At the PBEsol+D3 level, Hg2B in P-3m1 (remark: doubtful: it includes the strain energy of another functional's geometry) shows a formation enthalpy of 0.4 eV per atom.

At the SevenNet-0 (machine-learned potential) level, Li₂HgGeTe₄ in No. 121 shows a formation enthalpy of -0.5 eV per atom.